Crystal & Symmetry & Method & Average volume per atom [Å³/atom] \\
\hline
In3AlS6 & Cm & rVV10 & 23 \\